The band of the O-H stretch of weakly hydrogen-bonded OH bonded to Si (the higher in wavenumber of 2 such; 2 modes per cell) at the reacting site after the step Sn-O-H* + HfCl4 → Sn-O-HfCl3* + HCl (earlier: SnCl4 binds at O-H and loses Cl as HCl, then H2O replaces the grafted group's Cl with OH, releasing HCl (three times)) on Q³ α-cristobalite SiO2(101) surface (4.9 SiOH nm⁻²) (1.6 nm² surface cell) was studied in PBEsol (remark: not checked against measurements; the product may have lower forms; rough, from few k-points), where its infrared band strength per cell, summed over the two in-plane axes equals 550 km/mol. The band of the C-C stretch of CH3 bonded to C (mixed with the rock of CH3 bonded to C; the higher in wavenumber of 2 such; one mode per cell) at the reacting site after the step Si-H* + Ru(EtCp)(dmpd) → Si-Ru(EtCp)* + Hdmpd (dmpd = 2,4-dimethylpentadienyl) on H–Si(100)(2×1) with one Si–H bond per dimer atom (1.2 nm² surface cell) was studied in PBEsol (remark: not checked against measurements; the product may have lower forms), where its out-of-plane IR intensity per cell equals 0.0 km/mol. Within r2SCAN+rVV10, the band of the symmetric N-H stretch of NH2 bonded to Si (the higher in wavenumber of 2 such; one mode per cell) at the reacting site after the step N-H* + SiMe3(NMe2) → N-SiMe3* + HNMe2 on amorphous Si3N4 with 4.3 NH2/nm² and 4.3 NH/nm² (1.2 nm² surface cell) (remark: not checked against measurements; one small patch, and a learned potential made the glass; the product may have lower forms) is found to have an out-of-plane IR intensity per cell of 1.8 km/mol.